DFT results

Crystal  System  Theory  Ta–O(ligand) WBI  Lowest Ta–OH WBI  Highest Wiberg bond index (WBI) between Ta and a hydroxide ligand  Wiberg bond index between tantalum and the aqua ligand
[Ta(NO₃)(OH)₄(H₂O)] (solvent: water)  distorted octahedral, singlet, ligand bound by 1 O; ligand, in any protonation state: nitrate  ωB97M-V/SMD//B3LYP-D4 with no outer waters  0.31  0.94  0.97  0.32